r2SCAN+rVV10 with HSE06 band edges run on CdAlAsSe (space group R3m, no. 160), Cd vacancy (remark: further charges may be stable) finished: number of singly occupied orbitals in the -1 charge state = 1, number of singly occupied orbitals in the -2 charge state = 0.00
HSE run on sinoite (Si2N2O), complex of a H interstitial defect and substitutional P on the Si site finished: metastable (+/0) donor level above the valence band = 1.79 eV, metastable (+/0) donor level below the conduction band = 4.82 eV, metastable (0/-) acceptor level above the valence band = 5.58 eV, metastable (0/-) acceptor level below the conduction band = 1.03 eV, metastable (-/2-) double acceptor level above the valence band = 4.92 eV, metastable (-/2-) double acceptor level below the conduction band = 1.68 eV
r2SCAN+rVV10 run on C10H18O4Sn2 (space group P-1), (01-1) surface, ending in H over 2 H (out of 3 H), C, half a plane of H, Sn, HC, H (out of 3 H), C, H, 2 H and H, from the bulk band edges finished: ionisation energy = 4.6 eV
r²SCAN run on Pt2CuIn (space group P4/mmm, no. 123), (001) face, terminated by 2 Pt over CuIn finished: work function Φ = 5.5 eV
HSE run on C (space group Fd-3m, no. 227), complex of interstitial C and Mg on a lattice site (remark: Mg_C–C_i(+2) has rearranged away from the named sites) finished: Eb (Fermi level at the valence band maximum, positive means attraction) = 7.85 eV
r2SCAN+rVV10 with HSE06 band edges run on MgCdGe2As4 (space group I-4, no. 82), substitutional Al on the Ge site, 2b position, fractional coordinates 0, 0, 0.5, optimal growth conditions for forming the defect finished: ΔHf (EF = E_VBM + Eg/2) = 0.33 eV
r2SCAN with HSE06 band edges run on SrAg2SiS4 (space group I222, no. 23), substitutional Li on the Sr site, at the defect's most favorable μ limit finished: E_f(q = 0, EF = E_VBM) = 0.20 eV, E_f(q = -1, EF = E_VBM) = 0.24 eV
r2SCAN+rVV10 run on B0.933V0.067N (space group P63/mmc, no. 194), disordered solid solution finished: mixing energy = 142.3 meV per atom, regular-solution interaction parameter = 4.574 eV per shared site, net spin moment ms = 0.00 μB/atom, density = 2.39 g/cm³, excess volume relative to Vegard's law = 6.0 %
r²SCAN run on Sc3AsS2 (space group P-3m1, no. 164) finished: volume per atom = 19 Å³ per atom
r2SCAN+rVV10 run on Cs2TlBr5 (space group Pnma), (001) surface, ending in CsBr3 over Tl finished: computed surface electronic gap = 1.43 eV
r²SCAN run on m-HfO2, complex of substitutional Ti on the Hf site and substitutional Al on the Hf site finished: (0/-) acceptor level above the valence band = 0.23 eV, (-/2-) double acceptor level above the valence band = 3.58 eV, (2-/3-) triple acceptor level above the valence band = 4.54 eV
r2SCAN with HSE06 band edges run on Ag4HgGe2S7 (space group Cc, no. 9), Ge-on-Hg antisite, at the defect's most favorable μ limit (remark: further charges may be stable) finished: ΔHf (EF = E_VBM + Eg/2) = 0.52 eV